Calculated properties

* CaZn$_{5}$ in P6/mmm: linear response in PBEsol electron-phonon coupling λ 0.42
* BaCuAg in P-6m2: linear response in PBEsol electron-phonon coupling λ 0.22
* AcC2 in I4/mmm: linear response in PBEsol electron-phonon coupling λ 0.44
* antiperovskite Ti3InC in Pm-3m: linear response in PBEsol electron-phonon coupling λ 0.26
* ScWC2 in P63/mmc: linear response in PBEsol electron-phonon coupling λ 2.10
* AcAu$_{2}$ in P6/mmm: linear response in PBEsol electron-phonon coupling λ 0.44
* TiCuAl$_{2}$ in P4/mmm: linear response in r2SCAN electron-phonon coupling λ 0.19
* LaReSi2 in Cmcm: linear response in PBEsol electron-phonon coupling λ 0.45
* rhodplumsite (Rh$_{3}$Pb$_{2}$S$_{2}$): linear response in PBEsol electron-phonon coupling λ 0.42
* Ba$_{2}$Bi in I4/mmm: linear response in PBEsol electron-phonon coupling λ 0.51
* PaAs in Fm-3m: linear response in PBEsol electron-phonon coupling λ 0.07
* In$_{3}$Pb$_{4}$ in R-3m: linear response in PBEsol electron-phonon coupling λ 1.02